Computed values

r2SCAN+D4 gives Zn4Hg4Se5S3 in P1 (remark: doubtful: it includes the strain energy of another functional's geometry) a ΔHf of -0.57 eV per atom.
GGA-PBEsol gives SnCa3S4 in P4/mmm a ΔHf of -1.78 eV per atom.
r²SCAN predicts that scheelite VLuO4 has a ΔHf of -3.23 eV per atom.
r²SCAN gives BeLiP in R-3m a ΔHf of -0.63 eV per atom.
r2SCAN+D3(BJ)+SOC gives ZrHf2Sc3P6 in C2/m (remark: doubtful: it includes the strain energy of another functional's geometry) a ΔHf of -1.64 eV per atom.
r2SCAN-L gives Zn2Ni3Y in Cmmm (remark: doubtful: it includes the strain energy of another functional's geometry) a ΔHf of -0.40 eV per atom.
HSE06 gives VTi2C3 in P4/mmm (remark: doubtful: it includes the strain energy of another functional's geometry) a ΔHf of -0.86 eV per atom.
rVV10 predicts that galena (PbS) in Fm-3m has a ΔHf of -0.70 eV per atom. Experimentally, it has a formation enthalpy of -100 kJ/mol (298 K).
vdW-DF3-opt2 predicts that Zr2Si in P63/mmc has a ΔHf of -0.63 eV per atom. As measured, Zr2Si (I4/mcm) has a formation enthalpy of -210 kJ/mol, or -0.724 eV/atom (298 K).
HSE06 predicts that AlIn2N3 in Pm has a ΔHf of -0.37 eV per atom.
AM05 predicts that LiAg9 in P4/mmm (remark: doubtful: it includes the strain energy of another functional's geometry) has a ΔHf of -0.02 eV per atom.
HSE06 predicts that In6Cd2ZnY3 in C2/m has a ΔHf of -0.48 eV per atom.
SCAN+rVV10 predicts that NbLa3O7 in Cmcm has a ΔHf of -3.72 eV per atom.
r²SCAN gives LuNaKCsF6 in I-4 a ΔHf of -3.57 eV per atom.
r²SCAN gives ordered Na0.6Li0.4I in Imm2 a ΔHf of -1.51 eV per atom.
revTPSS predicts that ZnNiHfMg in F-43m has a ΔHf of -0.23 eV per atom.
LDA predicts that WSn2S5Te in P3m1 has a ΔHf of -0.37 eV per atom.
vdW-DF-cx gives Ga6P2AsSb3 in P3m1 (remark: doubtful: it includes the strain energy of another functional's geometry) a ΔHf of -0.17 eV per atom.
r²SCAN predicts that Sr4SbTe2Cl in I4/mmm has a ΔHf of -1.94 eV per atom.
GGA-PBEsol gives Al6GaBN8 in P-4m2 a ΔHf of -1.27 eV per atom.
PET-MAD-S 1.6 (machine-learned potential) predicts that ordered In0.8Ga0.2N in I-4 has a ΔHf of -0.21 eV per atom.
r²SCAN gives GaLiMg2S4 in I-42m a ΔHf of -1.43 eV per atom.
SOGGA gives MgHfNi2 in Fm-3m a ΔHf of -0.33 eV per atom.
PET-OMAD-S (machine-learned potential) predicts that Ga2NbTi in P4/mmm has a ΔHf of -0.42 eV per atom.